DFT results

At the DFT-r2SCAN level, Sr3Mg3In8 (space group Immm) shows a superconducting gap of 0.018 meV, a London penetration depth of 64 nm, a coherence length of 5400 nm, a Sommerfeld coefficient with phonon enhancement of 15 mJ/(K² mol of formula units), a states of both spins at Fermi level of 0.33 per eV per atom and a plasma energy of 3.6 eV. According to DFT-r2SCAN, Pd3Se4 (space group Fd-3m) has a superconducting gap of 0.029 meV, a London penetration depth of 84 nm, a coherence length of 1900 nm, a Sommerfeld coefficient with phonon enhancement of 11 mJ/(K² mol of formula units), a states of both spins at Fermi level of 0.46 per eV per atom and a plasma energy of 2.8 eV. At the PBEsol with spin–orbit coupling level, La2Au3GaAl4 (space group P-4m2) shows a superconducting gap of 0.019 meV, a London penetration depth of 53 nm, a coherence length of 4800 nm, a Sommerfeld coefficient with phonon enhancement of 13 mJ/(K² mol of formula units), a states of both spins at Fermi level of 0.40 per eV per atom and a plasma energy of 4.4 eV.